Task: estimate the DFT-PBEsol result for a sheet of BiSbTe3 (-0.5% biaxial strain in its plane).
Answer: ΔE vs. the undeformed cell 0.385 meV/atom and mean in-plane stress (σ<sub>xx</sub> + σ<sub>yy</sub>)/2 (negative in compression) -0.380 N/m

Q: What does DFT-PBEsol give for berlinite (AlPO4) (P3121) (+3% uniaxial strain along [11-20], other dimensions held) (remark: doubtful)?
A: The orientationally averaged effective hole mass (harmonic average) is 3.972 mₑ.

Q: What does GLLB-SC give for Ga<sub>2</sub>AlN<sub>3</sub> (P3m1, trigonal) (shear strain of +2.25% between the [1-100] and [0001] directions)?
A: The effective mass of electrons is 0.22 mₑ.

Q: What does CHGNet 0.3.0 (machine-learned potential) give for CoNiSi4 (P4/mmm)?
A: The lowest zone-center optical phonon frequency (negative if imaginary) is -148.5 cm^-1.